Calculated properties

Formula; Space group; Theory; Formation energy per atom [eV atom⁻¹]
Cs2MnCrS4; C2, #5; r2SCAN+rVV10; -1.21